Computed values

| Compound | Method | Remark | Bond dissociation energy at 0 K [eV] |
|---|---|---|---|
| the gas-phase dissociation SiF3(OMe) → SiF2(OMe) + F | ωB97M-V//ωB97X-D3(BJ) | not checked against measurements | 7.05 |